DFT results

Formula & Symmetry & observed & Method & Result \\
\hline
NaFeO3 & R-3, #148 & - & DFT-HSE06 & computed smallest valence-to-conduction band separation at the same k-point 2.82 eV \\
MgBe3GeB3P3O18 & P-6c2 & - & DFT-HSE06 & computed smallest valence-to-conduction band separation at the same k-point 7.05 eV; theoretical density 3.00 g/cm^3; decomposition energy (negative if stable) 48 meV/atom \\
Cs2NaMo3O9F3 & R3, #146 & - & DFT-HSE06 & computed smallest valence-to-conduction band separation at the same k-point 4.31 eV \\
GdY3COCl4 & P3m1 & - & DFT-HSE06 & computed smallest valence-to-conduction band separation at the same k-point 0.31 eV \\
Zn3O2(CO3) & P2/m & - & r2SCAN+rVV10 & computed smallest valence-to-conduction band separation at the same k-point 2.34 eV \\
NiVF4 & P2/c, #13 & - & r2SCAN+U & computed smallest valence-to-conduction band separation at the same k-point 1.82 eV \\
ZnMn2S3 & Cmc2_1, #36 & - & DFT-HSE06 & computed smallest valence-to-conduction band separation at the same k-point 3.87 eV \\
B17C5 & P1 & - & DFT-r2SCAN & computed smallest valence-to-conduction band separation at the same k-point 3.47 eV \\
CuFeO2 & Pnma, #62 & CuFeO2 (delafossite, R-3m): density 5.52 g/cm³ (calculated from cell of artificial material, X-ray density) & DFT-HSE06 & computed smallest valence-to-conduction band separation at the same k-point 3.01 eV; theoretical density 4.69 g/cm^3; decomposition energy (negative if stable) 52 meV/atom \\
MgCN2 & R-3m, #166 & - & DFT-HSE06 & computed smallest valence-to-conduction band separation at the same k-point 5.90 eV \\
perovskite CaMoO3 & - & density 5.171 g/cm³ (perovskite type, X-ray cell volume) & DFT-HSE06 & computed smallest valence-to-conduction band separation at the same k-point 1.39 eV; theoretical density 5.17 g/cm^3; decomposition energy (negative if stable) 27 meV/atom \\
YFeScCrN4 & C2/m & - & DFT-r2SCAN & computed smallest valence-to-conduction band separation at the same k-point 0.56 eV \\
GaAlS3 & Pnma, #62 & - & DFT-HSE06 & computed smallest valence-to-conduction band separation at the same k-point 3.83 eV; theoretical density 3.05 g/cm^3; decomposition energy (negative if stable) -16 meV/atom \\
ordered K0.25Na0.75O2 & C2/m, #12 & - & r2SCANh & computed smallest valence-to-conduction band separation at the same k-point 1.80 eV; theoretical density 2.31 g/cm^3; decomposition energy (negative if stable) 1 meV/atom \\
Sr3WP4 & P-421c & - & DFT-r2SCAN & computed smallest valence-to-conduction band separation at the same k-point 0.42 eV \\
CoSb2S2O4F12 & P-1, #2 & - & r2SCAN+U+rVV10 & computed smallest valence-to-conduction band separation at the same k-point 3.43 eV \\
Ga6AlAs7 & R3, #146 & - & DFT-HSE06 & computed smallest valence-to-conduction band separation at the same k-point 1.57 eV \\
MgAuScSiS4 & C2/m, #12 & - & r2SCAN+rVV10 & computed smallest valence-to-conduction band separation at the same k-point 1.71 eV \\
Cu3NbTe4 & P-42m, #111 & - & DFT-HSE06 & computed smallest valence-to-conduction band separation at the same k-point 1.43 eV; computed E_g^SOC 1.12 eV \\
TlBaF5 & C2/c, #15 & - & DFT-HSE06 & computed smallest valence-to-conduction band separation at the same k-point 5.02 eV \\
Ag4(S2O7)(SO4) & P1 & - & r2SCAN+rVV10 & computed smallest valence-to-conduction band separation at the same k-point 2.62 eV \\
Y2SbTeCl & R3m, #160 & - & DFT-HSE06 & computed smallest valence-to-conduction band separation at the same k-point 2.01 eV; computed E_g^SOC 0.81 eV \\
BiGaTiS5 & P2_1/c, #14 & - & r2SCAN+rVV10 & computed smallest valence-to-conduction band separation at the same k-point 1.18 eV \\
BaZnTi2N4 & Pmma, #51 & - & DFT-r2SCAN & computed smallest valence-to-conduction band separation at the same k-point 0.68 eV \\